Computed values

At the MACE-MPA-0+D3(BJ) (machine-learned potential) level, LiTaS3 in Pnma (remark: without LO-TO splitting) shows a top zone-centre optical mode of 472 cm-1.
According to SevenNet-l3i5 (machine-learned potential), RbBrF2 in R-3m (remark: doubtful: it relaxed to a cell whose proportions differ from the given one's by over 8%; without LO-TO splitting) has a top zone-centre optical mode of 365 cm-1.
According to MACE-MPA-0 (machine-learned potential), GdWO4 in Cmmm (remark: without LO-TO splitting) has a top zone-centre optical mode of 769 cm-1.
At the DFT (PBEsol) level, Fe3N in P-6m2 (remark: without LO-TO splitting) shows a top zone-centre optical mode of 563 cm-1.